{"formula": "monoclinic CSi7", "sg": "Cm", "case": "+1.5% biaxial strain in the (001) plane", "xc": "Tersoff (force field)", "E(ε) − E(0) [meV/atom]": 4.271, "average in-plane normal stress (+ tensile, − compressive) [GPa]": 2.648}
{"formula": "Ba2ZnN2", "sg": "I4/mmm", "case": "-2% biaxial strain in the (100) plane", "xc": "DFT-LDA", "E(ε) − E(0) [meV/atom]": 6.913, "average in-plane normal stress (+ tensile, − compressive) [GPa]": -2.649}